Calculated properties

Formula & Space group & Case & Method & Result \\
\hline
NiCdSe2 & R3m & (11-20) surface, 6.1-Å-thick slab & GGA-PBEsol & E_vac − EF 5.07 eV \\
Cd2STe & P3m1 & (11-20) surface, 4.3-Å-thick slab & GGA-PBEsol & E_vac − E_VBM 5.76 eV \\